Computed values

## Mo(110), with half a layer of O in threefold hollows (2×1), then modified (added Cl: 7.2 per nm²), recoil ejection of Cl from the surface, kick along the outward normal to the Cl atom, which has 3 Cl-Mo bonds to the surface and is outermost, 1.12 nm² cell at 0 K
r²SCAN molecular dynamics results
remark: not checked against measurements; the fragment may still share charge with the slab where its flight was stopped
residual outward E_k of escaped Cl (est., E_recoil = 3.317 eV): 0.11 eV